- gas-phase reaction YCl3(SMe2) → YCl3 + Me2S: a collision-limit estimate on r²SCAN-D4//PBE0-D3(BJ) (remark: not checked against measurements) upper-limit estimate of log10(k$_∞$ / s⁻¹) at T = 200 °C 4.2, upper-limit estimate of log10(k$_∞$ / s⁻¹) at T = 300 °C 6.6, upper-limit estimate of log10(k$_∞$ / s⁻¹) at T = 400 °C 8.3
- amorphous Al$_2$O$_3$ surface bearing 7.2 OH groups per nm², (ethylcyclopentadienyl)(pyrrolyl)ruthenium adsorbed, supercell area of 1.11 nm²: optB88-vdW//r²SCAN+rVV10 (remark: not checked against measurements; one patch of a glass that a learned potential made; the slab has a lower form) adsorption energy of the intact molecule, negative when bound -2.18 eV